DFT results

In the lab, YZn (Pm-3m) shows a band gap of 0 eV (a metal, no gap). Calculations on YZn in R-3m with PBEsol yield a calculated energy gap of 0.00 eV. Experiment gives unstrained LaTe (NaCl type, Fm-3m) a band gap of 0 eV (a metal, no gap). Calculations on lanthanum monotelluride in Fm-3m (on the lattice of InTe) with r²SCAN yield a calculated energy gap of 0.00 eV. With GW (G₀W₀@PBE), we obtain for Cl3CsRb2 in P-3m1 a calculated energy gap of 7.63 eV. With PBE0, we obtain for cubic distrontium silicide a calculated energy gap of 1.34 eV.